TiTa4W5 [P4/mmm]; DFT-HSE06; computed band gap: 0.0 eV
(110)-oriented Mg5Ni surface [P4/mmm], slab thickness = 4.4 Å; EAM (force field); surface energy: 0.5 J/m²